r²SCAN+rVV10 run on free-standing (011) slab of polar orthorhombic (Pca21) HfO2 with 12 cation layers, uncapped clean surfaces, c-axis polar (remark: not checked against measurements; includes the effect of the field from its faces' net charge; it may have no barrier to the lower form; only metastable) finished: half the slab's total excess 2D stress along the 5.22 Å lattice vector (tensile positive) = -2.64 N/m, excess in-plane normal force per unit width per face perpendicular to the 5.22 Å cell edge (positive in tension) = 1.71 N/m, magnitude of the excess shear stress per face along the 5.22 Å cell edge = 0.56 N/m